Simulation summary

compound & case & functional & remark & thermodynamic threshold (T = 0 K) [eV] \\
\hline
the gas-phase dissociative electron attachment e⁻ + GeCl2(OiPr) → GeCl2⁻ + OiPr & - & PBE0-D3(BJ)//ωB97X-D3(BJ) & not checked against measurements & 0.25 \\
formation of the CO⁺/Mo(CO)(N2)⁻ ion pair in electron collisions with free Mo(CO)2(N2) molecules & - & PBE0-D3(BJ)//ωB97X-D3(BJ) & not checked against measurements; the double hybrid and the other functionals disagree; a ground state's spin is unsure & 15.10 \\
gas-phase ion-pair formation e⁻ + AsCl2(OEt) → AsCl(OEt)⁺ + Cl⁻ + e⁻ & - & ωB97M-V//ωB97X-D3(BJ) & not checked against measurements & 7.42 \\
the gas-phase dissociative ionization e⁻ + RhCl3 → RhCl2⁺ + Cl + 2 e⁻ & - & ωB97M-V//ωB97X-D3(BJ) & not checked against measurements; a ground state's spin is unsure & 12.28 \\
electron-impact ion-pair formation from gas-phase C$_2$F$_5$CH$_2$OH giving rearranged CF$_3$CFCH$_2$OH⁺ and F⁻ & parent molecule: 2,2,3,3,3-pentafluoro-1-propanol & ωB97M-V//ωB97X-D3(BJ) & not checked against measurements & 9.95 \\
gas-phase dissociative electron attachment e⁻ + HfCp(NMe2)2 → HfCp(NMe2)⁻ + NMe2 & - & r2SCAN-D4//ωB97X-D3(BJ) & not checked against measurements & 3.52 \\
gas-phase reaction e + CH$_2$Br$_2$ → CH$_2$Br + Br⁺ + 2e & - & PBE0-D3(BJ)//ωB97X-D3(BJ) & - & 14.47 \\
the gas-phase dissociative electron attachment e⁻ + SiH3(NMe2) → SiH2(NMe2) + H⁻ & - & B2GP-PLYP-D3(BJ)//ωB97X-D3(BJ) & not checked against measurements & 3.17 \\
HOB(OH)B(O)OH⁺ (rearranged) + H + 2e⁻ channel in the electron ionization of gas-phase B$_2$(OH)$_4$ & parent molecule: tetrahydroxydiboron & PBE0-D3(BJ)//ωB97X-D3(BJ) & not checked against measurements & 9.44 \\
dissociative electron attachment to gas-phase FeF$_2$ yielding FeF⁻ + F & - & PBE0-D3(BJ)//ωB97X-D3(BJ) & not checked against measurements & 4.28 \\
the gas-phase dissociative ionization e⁻ + Rh(EtCp)(C2H4) → Rh(EtCp)⁺ + C2H4 + 2 e⁻ & - & B2GP-PLYP-D3(BJ)//ωB97X-D3(BJ) & not checked against measurements & 8.40 \\
gas-phase DEA channel CHF$_2$OCH$_3$ + e⁻ → CHF$_2$O + CH$_3$⁻ & parent molecule: difluoromethyl methyl ether & B2GP-PLYP-D3(BJ)//ωB97X-D3(BJ) & not checked against measurements & 3.89 \\